Simulation summary

When the Si–H complex (Si_C–H_i) in 4H-SiC (4H polytype, charge 0, spin 1/2, on the hexagonal site of C, about Cs symmetry, nucleus: Si with 1 H at 1.84 Å, 3 C at 1.87 to 1.88 Å and 1 Si at 2.18 Å, 1.84 Å from the atom with the most spin) is calculated with HSE06 (remark: this charge is never the stable one; the isotropic part lacks core polarization), the ²⁹Si a_iso is -118 MHz and the A_dip(²⁹Si) (A∥ = A_iso + 2A_dip) is -11.7 MHz.
We ran r2SCAN on HSE06 geometries on B on Si's site next to interstitial C in diamond cubic Si (Fd-3m) (charge 0, spin 1/2, about C2v symmetry, nucleus: Si with 1 B at 2.04 Å and 3 Si at 2.34 to 2.39 Å, 2.97 Å from the atom with the most spin, mean of 2 alike) (remark: the isotropic part lacks core polarization) and found that its ²⁹Si a_iso is -128 MHz and its A_dip(²⁹Si) (A∥ = A_iso + 2A_dip) is -7.44 MHz.
We ran r2SCAN on HSE06 geometries on C at an interstitial site (C_i) in beta-Si3N4 (charge +1, spin 1/2, about C1 symmetry, nucleus: Si with 4 N at 1.71 to 1.89 Å, 2.74 Å from the atom with the most spin) (remark: the isotropic part lacks core polarization) and found that its ²⁹Si a_iso is -56.5 MHz and its A_dip(²⁹Si) (A∥ = A_iso + 2A_dip) is -2.82 MHz.